r2SCAN+rVV10 gives Sr5ZrTi4O15 (01-12) (R-3m) an electron affinity (semilocal DFT) of 3.51 eV and a semilocal ionisation potential IP = E_vac − EV of 5.96 eV.